compound  symmetry  theory  remark  E_form [eV atom⁻¹]
Au₂Ni  Cmcm  r²SCAN  -  0.1
wurtzite-derived zinc titanium nitride  -  PET-OMat-S (machine-learned potential)  -  -0.9
GaCdSc  P6̄m2  OFR2  -  -0.4
Ir₁₀VTa  Imm2  PBEsol  -  -0.3
Bi₂SnGaAl  P4₂/mmc  PBEsol+D3(BJ)  doubtful: it includes the strain energy of another functional's geometry  0.1
PtSnTiS₆  P3̄1c  rev-vdW-DF2  -  -0.7
GaPt₂Cr  P4/mmm  AM05  doubtful: it includes the strain energy of another functional's geometry  -0.4
La2PBr2  P-3m1  RPA@r2SCAN  -  -2.0
Mg5BeS3Se3  P3m1  MS1  doubtful: it includes the strain energy of another functional's geometry  -1.4
Sn₂SrBaSe₄  P2/m  r²SCAN  -  -1.3
NbZr₃Se₈  P6̄m2  MS-PBEl  doubtful: it includes the strain energy of another functional's geometry  -1.1
MoCo6Ti5  Cmmm  r2SCAN+rVV10  -  -0.3
CuNiEu₂As₂  P6̄m2  PBEsol  -  -0.9
Ti₅Se₃S  Cm  optPBE-vdW  -  -1.1
AgLi₂AsSeS₃  Cm  PBEsol+D3(BJ)  doubtful: it includes the strain energy of another functional's geometry  -0.6
Cd₃BeTeSe₃  R3m  PBEsol  -  -0.5
Co₆RhAg₃  P3m1  r²SCAN  doubtful: it includes the strain energy of another functional's geometry  0.3
Ga₂In₂P₃Sb  Cm  PBEsol  -  -0.1
Ni₃PtFe₂Mn₄  P4mm  MACE-MPA-0 (machine-learned potential)  -  0.0
Heusler AlNi₂V  -  r²SCAN  -  -0.4
UY₆O₁₂  R3̄  PBEsol  -  -3.6
Lu₂AsBi  P4/nmm  r2SCAN+SOC  -  -0.9
Al₂CoPt₂FeMn₂  P4̄m2  AM05  doubtful: it includes the strain energy of another functional's geometry  -0.5
Cu₂PtTa  Pmmn  r²SCAN  -  -0.3
Na₆PNbS₈  P4̄m2  HSE06  -  -1.1
W2Si3C5  Imm2  mBEEF  doubtful: it includes the strain energy of another functional's geometry  0.4
GeSi₂C₂Sn  I4̄m2  r²SCAN  doubtful: it includes the strain energy of another functional's geometry  0.4
Co3Ni  Pmmn  r²SCAN  doubtful: it includes the strain energy of another functional's geometry  0.0
AlGa₃PSb₃  R3m  HSE06  doubtful: it includes the strain energy of another functional's geometry  -0.3
SnNbS₂Se₂  P3̄m1  HSE06+D3(BJ)  doubtful: it includes the strain energy of another functional's geometry  -0.7
C₅H₁₀F₆N₂O₄Se₂  P2₁/c  r2SCAN+D3(BJ)  -  -0.6
Sn₂CuAg₃  Amm2  r²SCAN  doubtful: it includes the strain energy of another functional's geometry  0.1